{"compound": "hydroxylated (-111) face of monoclinic-phase ZrO2 with bridge-bonded OH at an areal density of 4.5 nm⁻²", "system": "gain peak (mostly the antisymmetric C-H stretch of CH3 bonded to Si) in the infrared difference spectrum (after less before, reacting groups only, field normal to the surface, 20 cm-1 line width) of the step O-H* + SiMe3(NMe2) → O-SiMe3* + HNMe2, 1.3 nm² cell", "method": "r2SCAN+rVV10", "remark": "not checked against measurements; the product may have lower forms", "integrated absorption intensity A gained per cell, as for one IR line of equal height [km/mol]": 17}
{"compound": "aqueous conversion of [Hg(C2O4)(H2O)3] (distorted square pyramidal, singlet, ligand bound by 2 carboxyl O) to [Hg(C2HO4)(OH)] (linear, singlet, ligand bound by 1 carboxyl O, protonated at carboxyl O)", "system": "balanced by liquid water; ligand, in any protonation state: oxalate", "method": "r2SCAN-D4/SMD//B3LYP-D4 with no outer waters", "remark": "not checked against measurements", "ΔG°(25 °C) [kJ mol⁻¹]": -10.8}
{"compound": "otherwise H-covered Si(110)", "system": "band of the torsion of SiH bonded to Ge (mixed with the bend of H bonded to two Si; one mode per cell) at the reacting site after the step SiH3* → SiH* + H2(g) (at two bonded surface atoms (Ge-SiH3 and Ge-H)), 1.3 nm² cell", "method": "PBEsol", "remark": "not checked against measurements; the product may have lower forms; rough, from few k-points", "infrared intensity per cell, sum of the two in-plane polarizations [km/mol]": 17}
{"compound": "isolated neutral P–Cs diatomic system", "system": "lowest electronic state found, head-on collision, by centre-of-mass energy", "method": "scalar-relativistic LDA", "remark": "not checked against measurements", "distance of closest approach at 1 eV [angstrom]": 2.033, "distance of closest approach at 3 eV [angstrom]": 1.891, "distance of closest approach at 10 eV [angstrom]": 1.668, "distance of closest approach at 30 eV [angstrom]": 1.425, "distance of closest approach at 100 eV [angstrom]": 1.123, "distance of closest approach at 300 eV [angstrom]": 0.829}
{"compound": "gaseous WH2Cl", "system": "name: chlorodihydridotungsten", "method": "ωB97X-D3(BJ)", "central atom–ligand distance d(W–H) [angstrom]": 1.714, "W–Cl separation [angstrom]": 2.254, "Cl–W–H angle [degrees]": 117, "angle subtended at W by two H atoms [degrees]": 111}
{"compound": "fluorinated rutile SnO2 (110) facet with 4.7 × 10¹⁴ terminal F/cm² and 4.7 × 10¹⁴ bridging F/cm², after replacement of 2.3 × 10¹⁴ O/cm² by 2 F each", "system": "1.29 nm² cell", "method": "r2SCAN+rVV10", "remark": "a rebuilt layer, which a real surface needn't reach; from a provisional projection; sensitive to the slab's thickness", "mean ICOHP of the intact back bonds to F before the modification (lifted surface Sn bonded to 3 F of the added atoms) [eV]": -3.74, "mean ICOHP of the intact back bonds to F after the modification (lifted surface Sn bonded to 3 F of the added atoms) [eV]": -2.78}
{"compound": "MgCuAl2", "space_group": "Cmcm", "method": "r²SCAN", "remark": "not checked against measurements", "square of the intraband plasma energy along the a axis [eV²]": 47.5, "bb component of the squared intraband plasma frequency, (ħω_p,bb)² [eV²]": 30.7, "square of the intraband plasma energy along the c axis [eV²]": 50.5}
{"compound": "amorphous SiO2", "system": "one CO molecule, at one cell's bottleneck, in a ring of 9 Si and 9 O atoms, centred 2.56 Å from the nearest atom of the undisturbed glass, closest contact C to O 2.74 Å", "method": "rev-vdW-DF2 on r2SCAN+rVV10 geometries", "remark": "not checked against measurements; a learned potential made the glass", "percolation barrier for permeation through the glass, measured from the free gas [eV]": 0.09, "diffusion barrier (highest point on the lowest-barrier path through the glass, relative to the lowest-energy site) [eV]": 0.36}
{"compound": "CdMg3", "space_group": "P6_3/mmc", "system": "r2SCAN structure", "method": "HSE06", "Sharvin conductance per unit area through the (0001) plane [×10¹⁵ S/m²]": 0.476, "Sharvin conductance per unit area through the (10-10) plane [×10¹⁵ S/m²]": 0.512, "Sharvin conductance per unit area through the (11-20) plane [×10¹⁵ S/m²]": 0.527, "Sharvin conductance per unit area through the (10-11) plane [×10¹⁵ S/m²]": 0.522}
{"compound": "amorphous multicomponent oxide with In, Ga and Zn cations in a mole ratio of 2:1:2", "system": "O atom (bonded to 1 In, 1 Ga and 1 Zn; 2.21 Å from the defect) at an O vacancy holding one H (charge +1; as H on metal; the missing O was bonded to 2 Ga and 1 Zn; nearest metals Ga at 1.8 Å, Zn at 2.1 Å, Ga at 2.3 Å, Zn at 2.9 Å and In at 3.2 Å)", "method": "LAK on r2SCAN geometries", "remark": "such values missed their lab check; a learned potential made the glass", "C_Q(¹⁷O) [MHz]": 4.42}
{"compound": "underdense amorphous InGaZnO4 of density 5.53 g/cm³", "system": "In atom (bonded to 5 O at 2.03 to 2.40 Å), defect-free, quenched sample 1", "method": "r²SCAN", "remark": "such values missed their lab check, which had only other elements; a learned potential made the glass; the sign means little, as η is near 1", "indium-115 quadrupolar coupling C_Q [MHz]": 256, "η_Q": 0.96}
{"compound": "amorphous In-Ga oxide (In:Ga = 1:1)", "system": "O atom (bonded to 3 In and 1 Ga; 2.71 Å from the defect) at interstitial H (charge -1; as H on metal; nearest metals In at 1.9 Å, In at 2.3 Å, In at 2.7 Å, In at 3.2 Å and Ga at 3.4 Å)", "method": "r²SCAN", "remark": "not checked against measurements; a learned potential made the glass; usually not the lowest form at this charge; without the cell's charged background, about 0.2 eV higher per unit of positive charge; with the core hole its sign may differ", "initial-state O 1s core-level binding energy shift relative to the O average in the defect-free film [eV]": -0.14, "initial-state O 1s core-level shift (CLS) from the same atom's binding energy in the pristine structure [eV]": -0.19}